At the rev-vdW-DF2 level, the band of the antisymmetric Si-O stretch of O bonded to two Si (one mode per cell) at the reacting site after the step O-SiMe3* + Si2Cl6 → O-Si(SiCl3)Cl2* + SiMe3Cl (earlier: SiMe3(NMe2) binds at O-H and loses NMe2 as HNMe2; SiCl3 = trichlorosilyl) on α-cristobalite SiO$_2$(101) slab bearing 4.9 single silanols (≡Si-OH) per square nanometer of surface (1.6 nm² per periodic cell) (remark: not checked against measurements; the product may have lower forms) shows an IR band intensity per simulation cell (electric field along the surface normal) of 370 km/mol.

According to ωB97M-V on a saddle from the learned potential OrbMol-v2, the gas-phase abstraction Ru(CH3)Cp(CO)2 + O → Ru(CH2)Cp(CO)2 + OH (remark: not checked against measurements; DFT didn't confirm this saddle) has an electronic energy of the step 2 of 2 transition state on the triplet surface relative to separated reactants of -12.1 kJ/mol.

At the DD-PBE0 on HSE06 geometries level, the $\mathrm{O_{C}}$-$\mathrm{Ti_{Si}}$ associate in 4H-SiC (4H polytype, charge +1, spin 1/2, on the hexagonal site of C and the quasi-cubic site of Si, about Cs symmetry, nucleus: Si with 4 C at 1.85 to 1.91 Å, 3.23 Å from the atom with the most spin, mean of 2 alike) shows a Voronoi atomic spin population ρ of 0.007 electrons.

At the HSE06-D3(BJ)//r²SCAN+rVV10 level, the etch reaction LiF(s) + iPrOH(g) → Li(OiPr)(g) + HF(g) of periodic bulk crystal of LiF (Fm-3m) (remark: only r2SCAN+rVV10 has a lab check's verdict) shows an overall reaction energy per removed atom of 3.81 eV.

According to transition-state theory on HSE06-D3(BJ)//r²SCAN+rVV10, the ligand transfer F* + Sn(acac)2 → acac* + SnF(acac), which hands acac to a top Y atom (originally bonded to 8 F) on (010) facet of YF$_3$ (1.66 nm² slab cell) (remark: r2SCAN+rVV10 missed its lab check on barriers; a lower path may exist; the products lie above the transition state) has a log10(k/s⁻¹) from an intermediate at 150 °C of 7.5, a log10(k/s⁻¹) from an intermediate at 250 °C of 8.4 and a log10(k/s⁻¹) from an intermediate at 350 °C of 9.1.

According to DD-r²SCAN, Al on Zn's site next to interstitial O in InGaZnO4 (P2/m) (with its cations ordered, net spin 1 μB at charge 0 and 0 μB at charge -1) (remark: one charge is never the lowest (negative U); such barriers missed their lab check, and real ones can be far lower) has a classical electron-capture energy barrier from the crossing of the configuration-coordinate curves, initial charge 0 of 0.01 eV, an E$_b$ (Marcus), electron capture, q = 0 of 0.00 eV, a classical hole capture barrier at charge -1 from the configuration coordinate diagram of 0.40 eV and a Marcus activation energy for hole capture by the defect in charge state -1 of 0.08 eV.

At the PBEsol on r²SCAN geometries level, chromium diffusion by exchange with a vacancy in cubic NiAl (Pm$\bar{3}$m) (Ni-site species + V_Ni pair, chemical-potential range cut off by elemental precipitation or spontaneous vacancies, stability against other compounds not imposed) (remark: the same calculation in r2SCAN missed its lab check; an upper bound; diffusion in real samples may be far faster) shows a Ni-rich activation energy for diffusion via equilibrium vacancies of 3.75 eV and an Al-rich activation energy for diffusion via equilibrium vacancies of 2.63 eV.

At the RPBE//rev-vdW-DF2 level, the reaction Rh(acac)(cod)(g) → Rh(s) + Hacac(g) + 4 C2H2(g) + 3/2 H2(g) (Hacac: acetylacetone (enol), acac: acetylacetonate, cod: 1,5-cyclooctadiene) (remark: this method missed its lab check, putting depositions too far uphill) shows a reaction energy (electronic) of 8.59 eV, a reaction Gibbs energy at 200 °C with all gaseous species at partial pressures of 1 bar of 3.44 eV, a reaction Gibbs energy at 300 °C with all gaseous species at partial pressures of 1 bar of 2.52 eV and a reaction Gibbs energy at 400 °C with all gaseous species at partial pressures of 1 bar of 1.60 eV.

According to r²SCAN+rVV10, BaZrO$_3$ in the perovskite structure with 1 Na and 1 F substituting for Ba and O, respectively, per 8 f.u. (energetically lowest arrangement found, zero-stress geometry, Amm2 (No. 38)) (remark: not checked against measurements) has a mean Ba–X distance (X = bonded atom) of 2.935 Å, a d$_{min}$ of Ba bonds of 2.796 Å, an ECoN(Ba) of 11.6, a maximum deviation of barium from its ideal crystallographic position of 0.06 Å, a mean Na–X distance (X = bonded atom) of 2.868 Å and a d$_{min}$ of Na bonds of 2.716 Å.

According to HSE06 ΔSCF on r²SCAN+rVV10 geometries, a Hf atom (in C7H12HfNO; bonded to N, O and 5 C, and to 2 O of the surface) of the adsorbed product of the step O-Hf(C5H5)(NMe2)2* + H2O → O-Hf(C5H5)(NMe2)(OH)* + HNMe2 (earlier: HfCp(NMe2)3 binds at O-H and loses NMe2 as HNMe2) on a-HfO$_2$ functionalized with OH at 6.7 groups/nm² (coverage = 0.84/nm2) (remark: not checked against measurements; one small patch, and a learned potential made the glass; the product may have lower forms; less sure for a transition metal in a compound) has a hafnium 4f7/2 binding energy minus that of hafnium bonded to 3 nitrogen and 5 carbon atoms in gaseous HfCp(NMe2)3 of -0.02 eV.

At the r²SCAN on HSE06 geometries level, the $\mathrm{F_{O}}$-$\mathrm{Ga_{Mg}}$ associate in rock-salt MgO (charge +1, spin 1/2, about C4v symmetry, nucleus: O with 5 Mg at 2.09 to 2.13 Å and 1 Ga at 2.15 Å, 2.15 Å from the atom with the most spin, mean of 4 alike) (remark: this charge is never the stable one; in a test radical the isotropic part was over 25% off the all-electron value) shows an a$_{iso}$(¹⁷O) of -109 MHz and a uniaxial hyperfine constant b of the oxygen-17 nucleus (A∥ = a + 2b) of -13.0 MHz.

According to rev-vdW-DF2, an ordered monolayer of the thiol C8H18S (R-SH → RS* + ½ H2, R = octyl) on clean rhenium (0001) surface (3.81 molecules per square nanometre, with 1 in the computational cell) (remark: this kind of calculation missed its lab check; such changes were mostly too negative) has a Φ$_{coated}$ − Φ$_{uncoated}$ of -1.66 eV.

At the G0W0@ωB97X-D3(BJ)//ωB97X-D3(BJ) level, gaseous CoCp(CO)(NMe3) (name: carbonyl(cyclopentadienyl)(trimethylamine)cobalt) (remark: not checked against measurements; a ground state's spin is unsure) shows an IE of occupied level 31, numbered from the top with degenerate levels merged of 23.5 eV, an IE of occupied level 32, numbered from the top with degenerate levels merged of 26.2 eV, an IE of occupied level 33, numbered from the top with degenerate levels merged of 29.3 eV and an IE of occupied level 34, numbered from the top with degenerate levels merged of 33.9 eV.

At the HSE06 level, interstitial oxygen near the interface of SiO$_2$ with Si$_{0.75}$Ge$_{0.25}$(110) pseudomorphically strained to Si (3.3 Å deep in the amorphous SiO$_2$ measured from interface #1, number of Si bonds 2 for charge 0 e and 2 for charge -2 e) (remark: one site in one model; its rebonding leaves an atom further out short of a bond; not converged with the cell's size; this method missed its lab check) shows a spacing of the (q/q−1) and (q+1/q) charge transition levels, U_eff = ε(q/q−1) − ε(q+1/q), at q = -1 of 0.58 eV.

According to rev-vdW-DF2, the formation of Al(CH$_3$)$_2$* and Cl* from Al(CH$_3$)$_2$Cl* on the Al/Co-terminated CoAl(110) slab with CO preadsorbed at a surface density of 6.6 nm⁻² (slab cell with a surface area of 0.91 nm²) (remark: this method missed its lab check on clean surfaces' barriers; it binds differently on the clean surface; the clean surface's value is doubtful) has a transition-state destabilization relative to the clean surface, both energies referenced to the gas (positive = less stable) of 1.16 eV.

As measured, Ge (Fd-3m) has a defect level below the conduction band of 0.21 eV (for Pt, electron trap, donor assignment questioned, DLTS). At the HSE06 level, the $\mathrm{Pt_{Ge}}$ defect in diamond-cubic Ge (most favourable atomic arrangement for each defect charge) (remark: the spin is unsure) shows a (+/0) defect level above the top of the valence band of 0.09 eV, a pressure coefficient of the (+1/0) charge transition level with respect to the valence band edge of -7 meV/GPa and a linear pressure coefficient of E$_{CBM}$ − ε(+1/0) of 58 meV/GPa.